Crystal, System, Functional, Remark, Result
hydrogenated amorphous silicon carbonitride (SiCN:H) with 39% H (modelled as Si36N22C28H54), "reaction Si-H + HF → Si-F + H2 of one molecule with one Si-H bond, at one 1.47 Å bond picked as typical, with the attacked Si bonded to 1 H and 3 N, and the leaving H to 1 Si, at the transition state", r2SCAN+rVV10, the glass is a bond-switching model, partial-Hessian imaginary frequency (remaining host atoms fixed) 758 cm-1; Si–H distance for the scissile bond (attacked to departing atom) 1.67 Å; Si–F distance (attacked atom to the molecule's F) 2.13 Å; d(F_molecule–H_transferred) 1.19 Å; internuclear distance r between the leaving and transferred H atoms 0.97 Å
amorphous SiBCN with 8 at.% H (Si₂₈B₂₄N₅₄C₈H₁₀ model), "reaction Si-N + HF → Si-F + H-N of one molecule with one Si-N bond, at one 1.8 Å bond picked for a low transition state, with the attacked Si bonded to 3 N and 1 C, and the leaving N to 3 Si at angles of 100° and 107° to the bond, at the transition state", r2SCAN+rVV10, the glass is a bond-switching model; the attacked bond doesn't fully break, partial-Hessian imaginary frequency (remaining host atoms fixed) 169 cm-1; Si–N distance for the scissile bond (attacked to departing atom) 1.89 Å; Si–F distance (attacked atom to the molecule's F) 2.42 Å; d(F_molecule–H_transferred) 1.45 Å; d(N_leaving–H_transferred) 1.10 Å
OSG network (SiCOH) of composition Si₃₀C₁₀O₅₅H₃₀ with a third as many CH3 groups as silicon atoms, "reaction Si-CH3 + HF → Si-F + CH4 of one molecule with one Si-CH3 bond, TS structure, single representative site, starting from Si-C length 1.84 Å, attacked Si coordination 3 O + 1 C, leaving C coordination 3 H + 1 Si, angles at C of 111, 111 and 111 deg to the bond", r2SCAN+rVV10, the glass is a bond-switching model, partial-Hessian imaginary frequency (remaining host atoms fixed) 682 cm-1; Si–C distance for the scissile bond (attacked to departing atom) 2.10 Å; Si–F distance (attacked atom to the molecule's F) 1.97 Å; d(F_molecule–H_transferred) 1.23 Å; d(C_leaving–H_transferred) 1.29 Å
"amorphous Si₄₀C₄₄H₆₀ (SiC:H, [H] = 42 at.%)", "reaction Si-CH3 + H2O → Si-OH + CH4 of one molecule with one Si-CH3 bond, at one 1.88 Å bond picked as typical, with the attacked Si bonded to 1 H and 3 C, and the leaving C to 3 H and 1 Si at angles of 109°, 111° and 115° to the bond, at the transition state", r2SCAN+rVV10, the glass is a bond-switching model, partial-Hessian imaginary frequency (remaining host atoms fixed) 1017 cm-1; Si–C distance for the scissile bond (attacked to departing atom) 2.21 Å; Si–O distance (attacked atom to the molecule's O) 1.97 Å; d(O_molecule–H_transferred) 1.12 Å; d(C_leaving–H_transferred) 1.42 Å
porous low-k organosilicate glass (SiCOH) with two methyl groups per three Si atoms (simulated as Si₂₇C₁₈O₄₅H₅₄), "reaction Si-O + H2O → Si-OH + H-O of one molecule with one Si-O bond, transition structure for one 1.62 Å bond taken as typical, between an attacked Si with 3 O and 1 C nearest neighbours and a leaving O with 2 Si at 141° to the bond", r2SCAN+rVV10, the glass is a bond-switching model, partial-Hessian imaginary frequency (remaining host atoms fixed) 472 cm-1; Si–O distance for the scissile bond (attacked to departing atom) 1.87 Å; Si–O distance (attacked atom to the molecule's O) 1.83 Å; d(O_molecule–H_transferred) 1.32 Å; d(O_leaving–H_transferred) 1.10 Å
"amorphous silicon nitride with 20 at.% incorporated H (SiN:H, simulated as Si₄₄N₆₂H₂₆)", "reaction Si-H + H2S → Si-SH + H2 of one molecule with one Si-H bond, at one 1.48 Å bond picked for a low product, with the attacked Si bonded to 1 H and 3 N, and the leaving H to 1 Si, at the transition state", r2SCAN+rVV10, the glass is a bond-switching model, partial-Hessian imaginary frequency (remaining host atoms fixed) 915 cm-1; Si–H distance for the scissile bond (attacked to departing atom) 1.68 Å; Si–S distance (attacked atom to the molecule's S) 2.42 Å; d(S_molecule–H_transferred) 1.49 Å; internuclear distance r between the leaving and transferred H atoms 1.23 Å
amorphous Si2N2O, "reaction Si-N + H2 → Si-H + H-N of one molecule with one Si-N bond, at one 1.75 Å bond picked as typical, with the attacked Si bonded to 1 O and 3 N, and the leaving N to 3 Si at angles of 119° and 132° to the bond, at the transition state", r2SCAN+rVV10, a learned potential made the glass; other bonds change too; the highest of 2 saddles, partial-Hessian imaginary frequency (remaining host atoms fixed) 1131 cm-1; Si–N distance for the scissile bond (attacked to departing atom) 1.97 Å; Si–H distance (attacked atom to the molecule's attacking atom) 1.59 Å; H(attacking)–H(transferred) distance 1.16 Å; d(N_leaving–H_transferred) 1.18 Å
Si₃₂P₄O₇₄ model of phosphosilicate glass with one phosphorus atom per eight silicon atoms, "reaction P=O + HF → P(F)-OH of one molecule with one P=O bond, at one 1.45 Å bond picked as typical, with the attacked P bonded to O at 1.45, O at 1.57, O at 1.57 and O at 1.58 Å, and the double bond's O to 1 P, at the transition state", r2SCAN+rVV10, the glass is a bond-switching model, partial-Hessian imaginary frequency (remaining host atoms fixed) 404 cm-1; distance from the attacked P to the double bond's O 1.54 Å; P–F distance (attacked atom to the molecule's F) 2.14 Å; d(F_molecule–H_transferred) 1.42 Å; distance from the double bond's O to the transferred H 1.05 Å
amorphous SiOCN with 11 at.% H (Si₄₀O₄₀N₁₈C₁₀H₁₄ model), "reaction Si-C + H2 → Si-H + H-C of one molecule with one Si-C bond, at one 1.98 Å bond picked for a low transition state, with the attacked Si bonded to 2 O, 1 N and 1 C, and the leaving C to 2 H and 2 Si at angles of 97°, 109° and 140° to the bond, at the transition state", r2SCAN+rVV10, the glass is a bond-switching model; other bonds change too, partial-Hessian imaginary frequency (remaining host atoms fixed) 1257 cm-1; Si–C distance for the scissile bond (attacked to departing atom) 2.48 Å; Si–H distance (attacked atom to the molecule's attacking atom) 1.72 Å; H(attacking)–H(transferred) distance 0.97 Å; d(C_leaving–H_transferred) 1.63 Å
hydrogenated amorphous silicon carbonitride (SiCN:H) with 21% H (modelled as Si46N32C26H28), "reaction Si-H + HF → Si-F + H2 of one molecule with one Si-H bond, at one 1.49 Å bond picked as typical, with the attacked Si bonded to H at 1.49, N at 1.87, C at 1.88 and C at 1.98 Å, and the leaving H to 1 Si, at the transition state", r2SCAN+rVV10, the glass is a bond-switching model, partial-Hessian imaginary frequency (remaining host atoms fixed) 790 cm-1; Si–H distance for the scissile bond (attacked to departing atom) 1.74 Å; Si–F distance (attacked atom to the molecule's F) 2.12 Å; d(F_molecule–H_transferred) 1.22 Å; internuclear distance r between the leaving and transferred H atoms 0.94 Å